Simulation summary

Crystal	Symmetry	Case	Method	Remark	Result	measured
ZrTiN2	R-3m	(10-10) surface, 5.4 Å film	PET-OMat-S (machine-learned potential)	-	surface energy 2.43 J/m2	-
Ni2Cl3Br	C2/m	sheet, 1 layer	r²SCAN+rVV10	-	electron affinity (EA) 4.98 eV	-
AlBNSb	R3m	(11-20) surface, 10.2 Å film	DFT (LDA)	-	WF 4.28 eV	-
matlockite (PbFCl)	P4/nmm	-	DFT (LDA)	doubtful: it includes the strain energy of another functional's geometry	formation energy -2.04 eV per atom	formation enthalpy = -534.7 kJ/mol (298 K)
LaIrNiAs2	P4/nmm	-	DFT-PBE	-	DOS within ~0.2 eV of E_F 0.525 states/eV per atom	-
(0001) hexagonal close-packed La surface	-	slab thickness = 18.2 Å	r²SCAN+D3(BJ)	-	WF 3.21 eV	La (phase not stated): work function = 3.3 eV (thermionic)
Ag	R-3m	(10-11) surface, 9.8 Å film	DFT (LDA)	doubtful: it includes the strain energy of another functional's geometry	surface energy 1.19 J/m2	Ag (Fm-3m): mean surface energy = 1.14 J/m² (crystal-vapor)
RhGe	-	film with its surfaces parallel to the (100) planes, ≈9 Å thick, Ge → As substitution at the outermost Ge sites	DFT-PBE	-	WF 4.75 eV	-
(112̄0) GePbCSn surface	R3m, no. 160	slab thickness = 8.1 Å	PW91+SOC	doubtful: it includes the strain energy of another functional's geometry	surface energy 0.56 J/m2	-
ZrScBC₂	Cmcm, no. 63	-	DFT-PBEsol	-	average volume per atom 11.6 Å³ per atom	-
(001) scheelite-type ThGeO₄ surface	-	slab thickness = 14.3 Å	MACE-MPA-0+D3(BJ) (machine-learned potential)	-	surface energy 1.12 J/m2	-
YGa₃N₄	P3m1, no. 156	-	DFT-r2SCAN	-	calculated largest E_g near the Fermi energy 1.947 eV; calculated ε(lowest unoccupied) − ε(highest occupied) 1.947 eV	-
(100) ordered CdSe₀.₅S₀.₅ surface	Pmn2₁, no. 31	slab thickness = 6.4 Å	DFT-PBE	-	surface energy 0.33 J/m2	-
VFeB₂	Amm2, no. 38	-	SevenNet-0 (machine-learned potential)	doubtful: it relaxed to a cell whose proportions differ from the given one's by over 8%	modulus of rigidity (Hill average) 57.95 GPa; Hill Young's modulus E_H 161.2 GPa; VRH Poisson's ratio 0.391; longitudinal sound velocity v_l (polycrystalline) 7.229 km/s; polycrystalline transverse sound velocity 3.060 km/s; Debye temperature from elastic constants 502.5 K	-
Ga8TeSe3S4	-	sheet	DFT-HSE06	doubtful	ionization energy 6.39 eV	-
(001) LaYO₃ surface	C2/m, no. 12	slab thickness = 17.2 Å	DFT-r2SCAN	-	electron affinity (EA) 1.19 eV	-